Calculated properties

We ran HSE on a neutral vacancy on the S sublattice (site 1 of 7) in lead bismuth sulfide Pb$_{3}$Bi$_{2}$S$_{6}$ [P$\bar{1}$, No. 2] (calculated in a cell of 44 atoms) and found that its calculated largest spacing between adjacent energy levels near the Fermi level is 0.796 eV and its calculated occupied-unoccupied gap is 0.131 eV. When Ge replacing S in famatinite Cu$_{3}$SbS$_{4}$ [I$\bar{4}$2m, No. 121] (1/16 substitution) is calculated with r²SCAN-L, the electronic density of states near the Fermi level (within about 0.4 eV) is 0.353 states/eV per atom. When the Mn-Fe-Pd-Ni compound Mn$_{2}$Fe$_{3}$Pd$_{3}$Ni$_{2}$ [P4mm, No. 99] is calculated with GGA-PBEsol (remark: not the ground state), the electronic density of states near the Fermi level (within about 0.2 eV) is 0.815 states/eV per atom, the spin polarization near E$_{F}$ is -56.81 %, the G$_{H}$ is 76.16 GPa, the polycrystalline Young's modulus (Hill) is 200.3 GPa, the elastic tensor component C$_{11}$ is 295.5 GPa and the elastic tensor component C$_{12}$ is 76.09 GPa. When In replacing Al (8-fold site) in Mo-Ru-Al compound MoRu$_{5}$Al$_{4}$ [P4/mmm, No. 123] (1/16 substitution) is calculated with r²SCAN, the cell parameter a is 3.003 angstrom, the lattice parameter c is 15.23 angstrom, the mean dopant-site bond length (CN = 8) is 2.666 angstrom and the atomic volume change ΔΩ/Ω$_{0}$ is 1.271 %. When La replacing Sr in Sr-Ag-Al compound SrAg$_{3}$Al$_{2}$ [P6/mmm, No. 191] (x_La = 16.7%) is calculated with r²SCAN, the electronic density of states near the Fermi level (within about 0.4 eV) is 0.448 states/eV per atom. When As replacing P (site 1 of 2) in Al$_{3}$P$_{2}$Sb [P3m1, No. 156] (1/18 substitution) is calculated with PET-MAD-S 1.6 (machine-learned potential), the energy of substitution is 0.14 eV. When the (11-20) surface of ZnAlPS [R3m] (17.2 Å film) is calculated with r²SCAN+D3(BJ)-ATM, the surface energy γ is 0.91 J/m^2. We ran GGA-PBEsol on the Mn-Fe-Ir compound Mn$_{3}$FeIr$_{12}$ [Im$\bar{3}$m, No. 229] and found that its net spin moment is 0.51 Bohr magnetons per atom. When La2Pt2Au [P4/mbm] is calculated with HSE (remark: doubtful), the electronic density of states near the Fermi level (within about 0.2 eV) is 0.445 states/eV per atom. When the (1 0 0) surface plane of barium copper aluminum silicide BaCuAlSi$_{2}$ [I$\bar{4}$m2, No. 119] (8.7 Å thick) is calculated with vdW-DF3-opt1, the electronic density of states near the Fermi level (within about 0.2 eV) is 0.344 states/eV per atom. When Ti$_{3}$TaC$_{2}$N$_{2}$ [R$\bar{3}$m, No. 166] is calculated with BLYP, the electronic density of states near the Fermi level (within about 0.4 eV) is 0.387 states/eV per atom. We ran r²SCAN on the Cr-Co compound CrCo$_{5}$ [C2/m, No. 12] (remark: doubtful) and found that its lowest zone-centre optic mode frequency (negative when imaginary) is 182.7 1/cm.